Simulation summary

When the reaction CH3O* → CH3* + O* on Si-terminated Mo5Si3(110) is calculated with rev-vdW-DF2 (remark: not checked against measurements), the surface reaction energy ΔE, each adsorbate in its own cell is -0.98 eV.
When the reaction Ru(chd)(CO)2* → Ru(CO)2* + chd* on Al/Ru-terminated RuAl(110) (chd: 1,3-cyclohexadiene) is calculated with RPBE//rev-vdW-DF2 (remark: this method puts whole depositions too far uphill), the surface reaction energy ΔE, each adsorbate in its own cell is 0.28 eV.
When the reaction O-H* + O-SiH(NMe2)2* → (O)2SiH(NMe2)* + HNMe2 (later ligand exchange; following O-H* + SiH(NMe2)3 → O-SiH(NMe2)2* + HNMe2; the grafted Si is bonded to one O of the surface) on Si(100)-(2×1) with one Si–OH and one Si–H on every dimer (same-side OH ordering along the row) (slab area 1.18 nm² per cell) is calculated with HSE06-D3(BJ)//r2SCAN+rVV10 with a ωB97M-V cluster correction (remark: not checked against measurements; may be largely strain), the reaction energy ΔE with the products at infinite separation is 0.32 eV, the reaction energy with the products still adsorbed is -0.03 eV and the desorption energy E_des of the gaseous product is 0.35 eV.
When the ligand transfer F* + BCl3 → Cl* + BFCl2, which hands Cl to a top In atom (originally bonded to 6 F; already with 2 Cl in place of as many F) on (01-12)-oriented InF3 surface (1.17 nm^2 surface supercell) is calculated with HSE06-D3(BJ)//r2SCAN+rVV10 (remark: not checked against measurements; other bonds change too; the product has a lower form), the reaction energy from the separated reactants to the separated products is -0.05 eV and the desorption energy (E_des) of the gas-phase product is 1.17 eV.
We ran ωB97M-V//r2SCAN+rVV10 on the ligand transfer F* + SiCl4 → Cl* + SiFCl3, which hands Cl to a top Ga atom (originally bonded to 5 F; already with 1 Cl in place of as many F) on 5-fold site on the GaF3(01-12) surface (2.01 nm^2 surface supercell) (remark: not checked against measurements; other bonds change too; the ligand ends on another atom) and found that its reaction energy from the separated reactants to the separated products is -0.96 eV and its desorption energy (E_des) of the gas-phase product is 0.33 eV.
We ran rev-vdW-DF2 on Si2H6* → SiH3SiH2* + H*, Co/Si-terminated CoSi(100), 3.2 Me-amd nm⁻² precoverage (1.56 nm² cell, Me-amd: N,N'-dimethylacetamidinate) (remark: not checked against measurements; it may split as it lands; the layer rearranges into a lower form than its reference; the layer has a lower arrangement that the search missed) and found that its surface reaction energy ΔE, each adsorbate in its own cell is -0.03 eV.
When hydrogen loss from adsorbed SiH2I2 (SiH2I2* → SiHI2* + H*) on the Si-terminated C54-TiSi2(111) slab carrying 3.7 preadsorbed N(CH3)2/nm² (cell cross-section 1.36 nm^2) is calculated with RPBE//rev-vdW-DF2 (remark: not checked against measurements; it may split as it lands; the layer rearranges into a higher form than its reference, and a lower one may exist), the surface reaction energy ΔE, each adsorbate in its own cell is 0.75 eV.
We ran r2SCAN+rVV10 on the etch step COF2(g) → COF (on 1 O) + F (on 1 W) (COF2 breaking its C-F bond) on bare monoclinic WO3(001) (1.08 nm² cell) (remark: not checked against measurements) and found that its reaction energy referenced to the separated reactants is -0.70 eV.
We ran rev-vdW-DF2 on the reaction Si(CH3)2(N(CH3)2)* → Si(CH3)(N(CH3)2)* + CH3* on W(110) (remark: not checked against measurements) and found that its surface reaction energy ΔE, each adsorbate in its own cell is -0.57 eV.
When the decomposition of surface-bound H2O to surface-bound OH and H on Ru(0001) with 2.0 coadsorbed CH2CHCHCH2 per nm² (cell cross-section 1.02 nm^2) is calculated with rev-vdW-DF2 (remark: not checked against measurements), the surface reaction energy ΔE, each adsorbate in its own cell is -0.54 eV.
When the reaction Cu(CF2C(O)CHC(CF3)O)(cod)* → Cu(CF2C(O)CHC(CF3)O)* + cod* on Al/Cu-terminated η2-CuAl(001) (axes b < c < a) (cod: 1,5-cyclooctadiene) is calculated with RPBE//rev-vdW-DF2 (remark: this method puts whole depositions too far uphill), the surface reaction energy ΔE, each adsorbate in its own cell is -0.64 eV.
When the reaction Mo((CH3)3CNH2)((CH3)3CN)(NH)* → Mo((CH3)3CN)(NH)* + (CH3)3CNH2* on Mo/N-terminated β-Mo2N(001) is calculated with r2SCAN+rVV10//rev-vdW-DF2 (remark: this method puts whole depositions too far uphill; the program warned about an electronic state), the surface reaction energy ΔE, each adsorbate in its own cell is -0.56 eV.